Simulation summary

| Compound | Case | Functional | Remark | Result |
|---|---|---|---|---|
| Si$_{0.5}$Ge$_{0.5}$(100) surface with OH on the dimer Si and H on the dimer Ge, in a zigzag pattern along each row | band of the Hf-O stretch of O bonded to Hf and Si (mixed with the Si-O stretch of O bonded to Hf and Si; motion of the slab's own bonds; one mode per cell) at the reacting site after the step O-H* + HfCl4 → O-HfCl3* + HCl, computational cell 1.2 nm² in area | r²SCAN+rVV10 | not checked against measurements; one random arrangement of the alloy; the product may have lower forms | infrared intensity (per cell, field normal to the surface) 0.4 km/mol |
| gas-phase dissociation SbH(iPr)2⁺ → Sb(iPr)2 + H⁺ | - | ωB97M-V//ωB97X-D3(BJ) | not checked against measurements | dissociation energy at 0 K 8.51 eV |
| amorphous HfO$_2$ bearing 6.7 OH groups per square nanometer | surface Hf atom (bonded to 6 O; 1.7 Å below the adsorbate-free surface's top heavy atom) beside the adsorbed product of the step O-H* + O-Hf(NEtMe)3* → (O)2Hf(NEtMe)2* + HNEtMe (earlier: Hf(NEtMe)4 binds at O-H and loses NEtMe as HNEtMe), at a coverage of 0.84/nm² | r²SCAN ΔSCF on r²SCAN+rVV10 geometries | its lab check passed, but had no case like this; one small patch, and a learned potential made the glass; the product may have lower forms; less sure for a transition metal in a compound | core-level Hf 4f7/2 binding-energy shift (relative to the substrate's own line) -0.03 eV; initial-state part of the Hf 4f7/2 shift (relative to the substrate's own line) -0.28 eV; final-state (screening) part of the Hf 4f7/2 shift (relative to the substrate's own line) 0.25 eV |
| alpha-Al$_2$O$_3$ | lead atom occupying an aluminum lattice site, ground-state structure at each charge state q | HSE06 | not checked against measurements | relaxation volume (charge 0) 15.4 Å³ |
| pristine TiC(100) | ordered monolayer of the carboxylic acid C13H26O2 (R-COOH → RCOO* + ½ H2, R = dodecyl), grafting density 5.36 molecules/nm², 1 per simulation cell | rev-vdW-DF2 | this kind of calculation missed its lab check; such changes were mostly too negative | change in work function on coating -0.37 eV |
| amorphous AlF$_3$ | ligand transfer F* + Sn(acac)2 → acac* + SnF(acac), which hands acac to a top Al atom (originally bonded to 5 F), periodic surface cell, 1.39 nm² in area | r²SCAN+rVV10 | one site of one small amorphous model | zero-point correction to the adsorption energy before reaction 0.01 eV; zero-point correction to the reaction energy (from the separated reactants to the separated products) -0.01 eV |
| gas-phase reaction Mo(MeCp)(CO)(NO) + SiF(OH)(OSiH3)2 → MoH(OSiF(OSiH3)2)(MeCp)(CO)(NO) | second reactant: a molecular model of a silanol beside a fluoride; surface modeled: silica | transition-state theory with Eckart tunneling on ωB97M-V//ωB97X-D3(BJ) | not checked against measurements; overstated, as the saddle lies below the reactants | log10 of the reaction probability per collision (100 °C, high-pressure limit) -4.6; log10 of the reaction probability per collision (200 °C, high-pressure limit) -5.4; log10 of the reaction probability per collision (300 °C, high-pressure limit) -5.9; log10 of the reaction probability per collision (400 °C, high-pressure limit) -6.3 |
| P substitution for Ir at the coincidence-lattice interface between IrAl(110) and O-terminated α-quartz SiO$_2$(0001) | solute coverage 1 atom per 1.27 nm², 10:6 coincidence cell, 0° rotation, SiO$_2$ strained 1.4% and -0.6% | RPBE | the same calculation in r2SCAN missed its lab check; an idealized interface, with no sites tried inside the SiO2; the partner has distorted; the fracture surfaces are metastable; a lower, rearranged form isn't counted; the conductor would break within itself first; the bare oxygen-rich face may have a lower form | Rice-Wang change in the work of separation per solute atom (negative if embrittling) (solute on the IrAl fracture surface) 0.08 eV |